{"formula": "gaseous PEt2⁺", "case": "cation of: diethylphosphorus", "xc": "ωB97M-V//ωB97X-D3(BJ)", "multiplicity of the electronic ground state": 1}
{"formula": "gaseous CI3⁻", "case": "anion of: triiodomethyl radical", "xc": "ωB97M-V//ωB97X-D3(BJ)", "multiplicity of the electronic ground state": 1}
{"formula": "gaseous InH(OiPr)⁺", "case": "cation of: hydrido(isopropoxo)indium", "xc": "ωB97M-V//ωB97X-D3(BJ)", "multiplicity of the electronic ground state": 1}
{"formula": "gaseous Mn(allyl)⁻", "case": "anion of: (allyl)manganese", "xc": "ωB97M-V//ωB97X-D3(BJ)", "multiplicity of the electronic ground state": 6}
{"formula": "gaseous IrMe(CO)⁻", "case": "anion of: carbonyl(methyl)iridium", "xc": "ωB97M-V//ωB97X-D3(BJ)", "multiplicity of the electronic ground state": 2}
{"formula": "gaseous RhBr4⁺", "case": "cation of: rhodium tetrabromide", "xc": "ωB97M-V//ωB97X-D3(BJ)", "multiplicity of the electronic ground state": 1}
{"formula": "gaseous CH2CHO⁺", "case": "rearranged, cation of: vinoxy radical", "xc": "ωB97M-V//ωB97X-D3(BJ)", "multiplicity of the electronic ground state": 1}
{"formula": "gaseous TiF(NH2)⁺", "case": "cation of: amidofluorotitanium", "xc": "ωB97M-V//ωB97X-D3(BJ)", "multiplicity of the electronic ground state": 2}
{"formula": "gaseous RuMe2", "case": "name: dimethylruthenium", "xc": "ωB97M-V//ωB97X-D3(BJ)", "multiplicity of the electronic ground state": 3}
{"formula": "gaseous Co(CO)⁺", "case": "cation of: carbonylcobalt", "xc": "ωB97M-V//ωB97X-D3(BJ)", "multiplicity of the electronic ground state": 3}
{"formula": "gaseous NbO(OMe)", "case": "name: methoxooxoniobium", "xc": "ωB97M-V//ωB97X-D3(BJ)", "multiplicity of the electronic ground state": 3}
{"formula": "gaseous WI2", "case": "name: tungsten diiodide", "xc": "ωB97M-V//ωB97X-D3(BJ)", "multiplicity of the electronic ground state": 5}
{"formula": "gaseous TiCl2I⁺", "case": "cation of: dichloroiodotitanium", "xc": "ωB97M-V//ωB97X-D3(BJ)", "multiplicity of the electronic ground state": 1}
{"formula": "gaseous Ge(NMe2)3⁺", "case": "cation of: tris(dimethylamido)germanium", "xc": "ωB97M-V//ωB97X-D3(BJ)", "multiplicity of the electronic ground state": 1}
{"formula": "gaseous C2F3⁺", "case": "cation of: trifluorovinyl radical", "xc": "ωB97M-V//ωB97X-D3(BJ)", "remark": "a ground state's spin is unsure", "multiplicity of the electronic ground state": 3}
{"formula": "gaseous ZrS⁻", "case": "anion of: zirconium monosulfide", "xc": "ωB97M-V//ωB97X-D3(BJ)", "multiplicity of the electronic ground state": 2}
{"formula": "gaseous HfCl2Br⁻", "case": "anion of: bromodichlorohafnium", "xc": "ωB97M-V//ωB97X-D3(BJ)", "multiplicity of the electronic ground state": 1}
{"formula": "gaseous IO⁺", "case": "cation of: iodine monoxide", "xc": "ωB97M-V//ωB97X-D3(BJ)", "multiplicity of the electronic ground state": 3}
{"formula": "gaseous MoF3⁻", "case": "anion of: molybdenum trifluoride", "xc": "ωB97M-V//ωB97X-D3(BJ)", "remark": "a ground state's spin is unsure", "multiplicity of the electronic ground state": 5}
{"formula": "gaseous SnH(NH2)", "case": "name: amidohydridotin", "xc": "ωB97M-V//ωB97X-D3(BJ)", "multiplicity of the electronic ground state": 1}
{"formula": "gaseous Ir(C2H4)⁺", "case": "cation of: (ethylene)iridium", "xc": "ωB97M-V//ωB97X-D3(BJ)", "multiplicity of the electronic ground state": 3}
{"formula": "gaseous LaS⁺", "case": "cation of: lanthanum monosulfide", "xc": "ωB97M-V//ωB97X-D3(BJ)", "multiplicity of the electronic ground state": 1}
{"formula": "gaseous BH(CO)⁺", "case": "cation of: carbonylhydridoboron", "xc": "ωB97M-V//ωB97X-D3(BJ)", "multiplicity of the electronic ground state": 2}
{"formula": "gaseous Mo(CO)3(PMe3)", "case": "name: tricarbonyl(trimethylphosphine)molybdenum", "xc": "ωB97M-V//ωB97X-D3(BJ)", "multiplicity of the electronic ground state": 1}
{"formula": "gaseous RuOF", "xc": "ωB97M-V//PBE0-D3(BJ)", "remark": "a ground state's spin is unsure", "ground-state spin multiplicity (2S+1)": 2}
{"formula": "gaseous CuS", "case": "name: copper monosulfide", "xc": "ωB97M-V//ωB97X-D3(BJ)", "multiplicity of the electronic ground state": 2}
{"formula": "gaseous Ni(SiHCl2)Cp", "xc": "ωB97M-V//ωB97X-D3(BJ)", "remark": "a ground state's spin is unsure", "ground-state spin multiplicity (2S+1)": 1}
{"formula": "gaseous WMe⁻", "case": "anion of: methyltungsten", "xc": "ωB97M-V//ωB97X-D3(BJ)", "multiplicity of the electronic ground state": 5}
{"formula": "gaseous Ti(SH)", "case": "name: (sulfanyl)titanium", "xc": "ωB97M-V//ωB97X-D3(BJ)", "multiplicity of the electronic ground state": 4}
{"formula": "gaseous V(O)H2⁺", "case": "rearranged, cation of: dihydridooxovanadium", "xc": "ωB97M-V//ωB97X-D3(BJ)", "multiplicity of the electronic ground state": 3}
{"formula": "gaseous IrS⁺", "case": "cation of: iridium monosulfide", "xc": "ωB97M-V//ωB97X-D3(BJ)", "multiplicity of the electronic ground state": 5}
{"formula": "gaseous MoO(NH2)⁺", "case": "cation of: amidooxomolybdenum", "xc": "ωB97M-V//ωB97X-D3(BJ)", "multiplicity of the electronic ground state": 3}